Calculations on Ga₂SrAs₂ (210) (No. 10) (top layer Ga, then 2 Ga, from the bulk band edges) with r2SCAN meta-GGA yield an EA of 2.9 eV.
With r2SCAN with HSE06 band edges, we obtain for interstitial Li in w-BN (P63mc) a (1+/0) donor level above the valence band of 6.41 eV and a (1+/0) donor level below the conduction band of 0.12 eV.
With r2SCAN meta-GGA, we obtain for a random alloy of Zr0.257Po0.743O2 (Fm-3m) (remark: The cell didn't keep the structure that is given, since its atoms moved up to 0.9 Å from their sites, so its values are those of a distorted form) a formation enthalpy of -1.7 eV atom⁻¹.
Calculations on F vacancy diffusion in magnesium hexafluoroantimonate (No. 2) (ion charge: -1, path: the easiest) with r2SCAN+rVV10 on a learned potential's paths yield a migration barrier of 0.57 eV.
Calculations on Bi vacancy in Bi12SiO20 (I23) with HSE06 hybrid DFT yield a (2+/1+) double donor level above the valence band of 0.57 eV, a (2+/1+) double donor level below the conduction band of 3.04 eV, a (1+/3−) transition level above the valence band of 1.26 eV and a (1+/3−) transition level below the conduction band of 2.35 eV.
Calculations on the Ca vacancy in tricalcium diborate (No. 167) with HSE06 hybrid DFT yield a (0/2−) transition level above the valence band of 1.16 eV and a (0/2−) transition level below the conduction band of 5.60 eV.
With r2SCAN meta-GGA, we obtain for the (20-21) surface of Ge3SiO8 (P3221) (ending in O over 3 O) a specific surface energy of 1.2 J/m².
Calculations on a random solid solution of Ni₀.₅Cr₀.₅Si (No. 198) with r2SCAN meta-GGA yield a mixing enthalpy of -10.9 meV atom⁻¹, a regular solution parameter Ω of -0.087 eV per shared site, a total spin moment per atom of 0.13 μB per atom, a theoretical density of 5.98 g cm⁻³ and a relative volume of mixing ΔV_mix/V_Vegard of -1.1 %.
Calculations on monoclinic copper niobate (No. 14) with r2SCAN meta-GGA yield a calculated E_gap of 1.3 eV. In the lab, CuNb2O6 (phase not stated) shows a band gap of 1.9 eV (powder, p-type, solution combustion synthesis, calcined at 600 C).
Calculations on Te on Zn's site in CdZnTe2 (P-4m2) with r2SCAN+rVV10 with HSE06 band edges (remark: further charges may be stable) yield a N_unpaired (q = +2) of 0.00, a N_unpaired (q = +1) of 1, a N_unpaired (q = 0) of 0.00 and a N_unpaired (q = -2) of 0.00.
Calculations on rubidium tungstate (201̄) (No. 12) (top layer Rb, then O) with r2SCAN meta-GGA yield an outward relaxation of surface Rb atoms relative to the slab center of -0.16 Å.
Calculations on C₁₂H₁₀O₂PbS₂ (No. 14) with r2SCAN+rVV10 yield a volume per atom of 11 Å³/atom.